formula & symmetry & system & functional & result \\
\hline
Zn$_{2}$P$_{2}$S$_{6}$ (zinc phosphorus trisulfide) & C2/m & - & r²SCAN+D4, averaged at 300 K & direction-averaged hole mass 0.76 m0 \\
OsB$_{2}$ (osmium diboride) & P6$_{3}$/mmc & - & DFT (PBEsol) & ξ$_{0}$ (clean limit) 71 nm; product λ⟨ω²⟩ of EPC constant and mean square phonon frequency 927 meV²; relative width of the superconducting gap distribution on the Fermi surface 88 %; clean-limit London penetration depth 64 nm; ω$_{ln}$ 22.4 meV \\
Sn2TaF9 & P-3m1 & - & hybrid DFT (HSE06) & formation enthalpy -2.86 eV/atom \\
RbCu$_{2}$Si & R$\bar{3}$m & - & phonons alone in r²SCAN, at 300 K & electron λ$_{mfp}$ (300 K, r2SCAN) 7.1 nm \\
Ba3Ga3NbSi2O14 & P321 & - & r²SCAN with independent particles and HSE06's gap, at 589 nm & optical birefringence at λ = 589 nm (provided ħω is below the direct bandgap) 0.042; index of refraction at λ = 589 nm (if hν is below the direct bandgap) 1.83 \\
TiBeSi & P6$_{3}$/mmc & - & PBEsol with the coupling to phonons & γ 1.97 mJ/(mol K²) \\
YNi$_{2}$ & I4/mmm & element: Ni & DFT (r2SCAN) & avg. screening shift (Ni 2p3/2) -0.19 eV \\
CaZrNI3 & P21/c & - & hybrid DFT (HSE06) & calculated direct gap E$_{g}$^dir 2.33 eV; calculated band gap with SOC 2.13 eV \\
Ba$_{2}$ZnO$_{2}$Te & P4/mmm & - & DFT (r2SCAN) & m$_{h}$* along the heaviest direction 2.57 m0; splitting between the top two valence bands at the VBM 0.00 eV; minimum CB to CB+1 separation ΔE$_{min}$ around the CBM 2.34 eV; smallest energy separation to the next band among states near the valence band maximum 0.00 eV \\
Cs3HfTe3I & P63 & - & r²SCAN+rVV10 & min. optical phonon freq. 7 cm^-1; wavenumber of the highest vibrational mode at the Brillouin zone center with TO–LO splitting 170 cm^-1 \\
Sc$_{2}$Zr$_{3}$S$_{7}$ & P$\bar{1}$ & - & DFT (PBEsol) & formation enthalpy -1.83 eV/atom \\
ZrRhGa & P$\bar{6}$2m & - & r²SCAN+rVV10 & volume 16.7 Å^3/atom \\